First-principles data

hybrid DFT (HSE06) predicts that the complex formed by a missing B atom and Mg at the B position (v_B–Mg_B) in boron nitride [F-43m] (charge -1, spin 1/2, about C1 symmetry, nucleus: N with 4 B at 1.55 to 1.58 Å, 2.42 Å from the atom with the most spin) (remark: the ground state is unsure) has a ¹⁴N principal hyperfine coupling constant (smallest in magnitude) of 4.35 MHz, a ¹⁴N principal hyperfine coupling constant (middle by magnitude) of 4.42 MHz, a largest-magnitude principal component of the nitrogen-14 hyperfine interaction of 11.7 MHz and a core-polarization contribution to the ¹⁴N isotropic hyperfine coupling constant of -2.22 MHz.
hybrid DFT (HSE06) gives the complex formed by N at the O position and Ca at the Zr position (N_O–Ca_Zr) in monoclinic zirconium(IV) oxide [P21/c] (charge +2, spin 1/2, on the O site with 3 Zr at a mean 2.09 Å, about C1 symmetry, nucleus: N with 2 O at 1.33 to 1.37 Å, 2 Zr at 2.48 to 2.58 Å and 1 Ca at 2.94 Å, part of the defect and with the most spin) a ¹⁴N principal hyperfine coupling constant (smallest in magnitude) of 0.41 MHz, a ¹⁴N principal hyperfine coupling constant (middle by magnitude) of 1.99 MHz, a largest-magnitude principal component of the nitrogen-14 hyperfine interaction of 122 MHz and a core-polarization contribution to the ¹⁴N isotropic hyperfine coupling constant of -39.7 MHz.
hybrid DFT (HSE06) predicts that the complex formed by a missing N atom and Ge at the Al position (v_N–Ge_Al) in wurtzite aluminium nitride [P63mc] (charge +1, spin 1/2, about Cs symmetry, nucleus: N with 4 Al at 1.86 to 1.92 Å, 4.36 Å from the atom with the most spin, mean of 2 alike) has a ¹⁴N principal hyperfine coupling constant (smallest in magnitude) of 7.61 MHz, a ¹⁴N principal hyperfine coupling constant (middle by magnitude) of 7.67 MHz, a largest-magnitude principal component of the nitrogen-14 hyperfine interaction of 11.4 MHz and a core-polarization contribution to the ¹⁴N isotropic hyperfine coupling constant of -1.02 MHz.